surface-hydroxylated m-ZrO2(001) (7.5 OH_br/nm²), surface Zr atom (bonded to 6 O, and to Cl of the adsorbate; 1.1 Å below the adsorbate-free surface's top heavy atom) beside the adsorbed product of the step O-H* + AlCl3 → O-AlCl2* + HCl, adsorbed at a surface density of 0.93 × 10¹⁴ per cm²; r2SCAN on r2SCAN+rVV10 geometries (remark: the product may have lower forms); Bader charge on Zr in the ground state 2.64 e; Q_Bader of Zr (final state, incl. core-hole charge) 2.68 e